First-principles data

cubic CaNbO3
functional: optB88-vdW
enthalpy of formation: -3.09 eV/atom

YSbCu2Te4 (P2/m)
functional: r²SCAN
enthalpy of formation: -0.55 eV/atom

MgLa2HfO6 (R-3)
functional: PBEsol
remark: without LO-TO splitting
highest Γ-point phonon frequency: 715 cm^-1

PbZn2O3 (Immm), at 5 GPa
functional: PBEsol
hole effective mass (harmonic mean over directions): 0.820 m_0

Mn3Fe3PtCo (P4mm)
functional: SevenNet-l3i5 (machine-learned potential)
mean atomic volume: 11.8 Å³/atom

InGaAl3P5 (R3m), +2.4% (0001) biaxial strain
functional: PET-MAD-S 1.6 (machine-learned potential)
mean atomic volume: 22.2 Å³/atom

CeNF (R-3m)
functional: HSE06
cell parameter a: 3.868 angstrom
lattice constant c: 19.71 angstrom
mass per unit volume: 6.754 g/cm³
average distance from each atom to its closest neighbor: 2.320 angstrom
minimum distance from F to its nearest neighbors: 2.517 angstrom
d_max from F to its first coordination shell: 2.827 angstrom

Ge3Cl2Br4 (P-3m1), +1.2% (0001) biaxial strain
functional: HSE06
computed VBM–CBM gap: 3.07 eV

Au5Zn4Al (P4/mmm), with the lattice vectors of Pd5Zn4Al
functional: PBEsol
DOS near EF (about ±0.2 eV): 0.218 states/eV per atom

Au2Ag6Bi (Immm)
functional: BEEF-vdW
enthalpy of formation: 0.02 eV/atom

CrRh5 (Cmmm)
functional: MACE-MPA-0 (machine-learned potential)
K0: 268 GPa

CoNiSn (F-43m)
functional: MS-PBEl
remark: not the ground state
DOS near EF (about ±0.2 eV): 2.105 states/eV per atom
mean Fermi velocity ⟨vF⟩: 1.568 10⁵ m/s
spin polarization near EF: -79.40 %
maximum site-projected spin moment: 1.821 μB

KUF6 (R-3)
functional: PBEsol
frequency of the lowest Γ-point optical mode (negative values denote imaginary frequencies): 58.26 cm^-1

AgAuCu2In8 (I4/mmm)
functional: MS-PBEl
enthalpy of formation: -0.11 eV/atom

Fe3Co3Pt2 (Fmmm), -2.25% (010) biaxial strain
functional: r²SCAN
remark: doubtful: it relaxed to a cell whose proportions differ from the given one's by over 8%
DOS near EF (about ±0.2 eV): 0.595 states/eV per atom
spin polarization near EF: -60.23 %
maximum site-projected spin moment: 3.200 μB
strain energy per atom: 11.85 meV/atom
mean biaxial stress (tension positive): -7.269 GPa

C5H4F2OS2 (C2/c)
functional: r2SCAN+D3(BJ)
remark: doubtful
hole effective mass (harmonic mean over directions): 3.705 m_0

Zr2TiCrS8 (P-3m1)
functional: r2SCAN+rVV10
mean atomic volume: 20.6 Å³/atom

Pd2CuGa (P4/mmm), +1.6% biaxial strain in the (001) plane
functional: PBEsol
DOS near EF (about ±0.2 eV): 0.195 states/eV per atom
mean Fermi velocity ⟨vF⟩: 6.459 10⁵ m/s
strain energy per atom: 3.534 meV/atom
mean biaxial stress (tension positive): 2.590 GPa

Hg2Zn5S7 (I-4m2), -1% biaxial strain in the (001) plane
functional: HSE06
computed minimum direct band gap: 1.719 eV
hole effective mass (harmonic mean over directions): 0.496 m_0
strain energy per atom: 1.034 meV/atom
mean biaxial stress (tension positive): -0.780 GPa

SnGaCl5 (Immm)
functional: HSE06
computed minimum direct band gap: 3.165 eV

TiPd3Si5 (Imm2)
functional: MACE-MPA-0 (machine-learned potential)
enthalpy of formation: -0.33 eV/atom

Pb2SnS3 (Amm2)
functional: HSE06
computed VBM–CBM gap: 1.25 eV

Fe5CoNi (Cm), -3% (100) biaxial strain
functional: r²SCAN
mean atomic volume: 11.2 Å³/atom

HfSi (P6_3/mmc)
functional: r²SCAN
computed VBM–CBM gap: 0.00 eV

Pd3SeS5 (R3), -1% (0001) biaxial strain
functional: rev-vdW-DF2
DOS near EF (about ±0.2 eV): 0.350 states/eV per atom
strain energy per atom: 1.949 meV/atom
mean biaxial stress (tension positive): -1.752 GPa

IrPtSi2 (Pmc2_1)
functional: HSE06
computed VBM–CBM gap: 0.00 eV

RhPdAs (P-62m), under uniaxial strain of +2% in the [0001] direction
functional: PET-OMAD-S (machine-learned potential)
mean atomic volume: 14.7 Å³/atom

Sc2RuPd (Fm-3m)
functional: HSE06
remark: doubtful: it includes the strain energy of another functional's geometry
enthalpy of formation: -0.94 eV/atom

V5Cu (P4/mmm)
functional: PBEsol
frequency of the lowest Γ-point optical mode (negative values denote imaginary frequencies): 93.69 cm^-1

HfZr2Zn3 (I4/mmm)
functional: r²SCAN
enthalpy of formation: -0.30 eV/atom

PuTl3 (Pm-3m), +4.5% (111) biaxial strain, out-of-plane dimension fixed
functional: LDA
remark: doubtful: the result may have an error that comes from the set-up or the analysis
maximum site-projected spin moment: 5.342 μB

BiInS3 (R3m), with the lattice vectors of BiInSe3
functional: rVV10
remark: doubtful
hole effective mass (harmonic mean over directions): 1.060 m_0